First-principles data

Task: estimate the r2SCAN+rVV10 result for the reaction O-AlMeCl* + N2O → O-AlCl(OMe)* + N2 (oxidant's insertion; following O-H* + AlMe2Cl → O-AlMeCl* + CH4; the grafted Al is bonded to one O and two OH of the surface) on hydroxylated α-Al2O3(0001), with 15.3 bridging OH per nm² (1.37 nm² cell).
Answer: TS bond length of the new Al-O bond 1.97 Å, TS bond length of the new C-O bond 2.19 Å, saddle-point distance R(Al···C) of the bond broken in the reaction 2.20 Å, saddle-point distance R(O···N) of the bond broken in the reaction 1.46 Å and imaginary wavenumber of the transition state (lower limit) 746 cm⁻¹